Within OFR2, Zr3TaSe7Te [Cm] is found to have an electronic DOS in a window of about ±0.4 eV centered on the Fermi energy of 0.339 states/eV per atom. Within GFN1-xTB (tight binding), Te_S (6-fold site) in Nb3S4 [P63/m] (1 in 16) is found to have an electronic DOS in a window of about ±0.4 eV centered on the Fermi energy of 1.062 states/eV per atom. Within DFT-LDA, Ni_Co (site 7 of 7) in Co7Cu3 [P3m1] (14.3% Ni) is found to have an electronic DOS in a window of about ±0.4 eV centered on the Fermi energy of 0.923 states/eV per atom, a degree of spin polarisation around E_F of -50.81 %, a net spin magnetization integrated over the cell of 9.868 μ_B and a largest atomic spin magnetic moment of 1.591 μ_B. Within r²SCAN+rVV10+SOC, SnGe [P-4m2] is found to have an electronic DOS in a window of about ±0.4 eV centered on the Fermi energy of 0.096 states/eV per atom. Fe2Co3Ge [P-3m1] was studied in GGA-PBEsol, where its electronic DOS in a window of about ±0.4 eV centered on the Fermi energy equals 0.999 states/eV per atom, its degree of spin polarisation around E_F equals -59.75 % and its largest atomic spin magnetic moment equals 2.783 μ_B. Si substituting for Al in ScV2AlO6 [R3] (1 in 4) was studied in HSE, where its electronic DOS in a window of about ±0.4 eV centered on the Fermi energy equals 0.006 states/eV per atom, its net spin magnetization integrated over the cell equals 17 μ_B and its largest atomic spin magnetic moment equals 2.223 μ_B. In_Sn (site 1 of 3) in Sn5Te6 [C2/m] (1 in 15) was studied in optB88-vdW, where its electronic DOS in a window of about ±0.4 eV centered on the Fermi energy equals 0.500 states/eV per atom. Fe_Ni in BaNiGa2 [Cmcm] (1 in 8) was studied in HSE12, where its electronic DOS in a window of about ±0.4 eV centered on the Fermi energy equals 0.390 states/eV per atom, its degree of spin polarisation around E_F equals 1.15 % and its largest atomic spin magnetic moment equals 3.030 μ_B. Hf2ZrTi3N6 [Cm] was studied in HSE, where its electronic DOS in a window of about ±0.4 eV centered on the Fermi energy equals 0.295 states/eV per atom. Within TASK, Ir2RhS8 [P-1] is found to have an electronic DOS in a window of about ±0.4 eV centered on the Fermi energy of 0.310 states/eV per atom. Y_Ca in CaRuO3 [P6322] (1 in 6) was studied in AM05, where its electronic DOS in a window of about ±0.4 eV centered on the Fermi energy equals 0.576 states/eV per atom. Au substituting for Rh in ZrRhP [Pnma] (1 in 8) was studied in r²SCAN, where its electronic DOS in a window of about ±0.4 eV centered on the Fermi energy equals 0.393 states/eV per atom.